DD-RSH-CAM run on rock-salt lead sulfide, iridium dopant on a lead site finished: r_min(Ir–S), charge state q = +1 = 2.41 Å, off-centre displacement of the Ir atom at charge +1 = 0.01 Å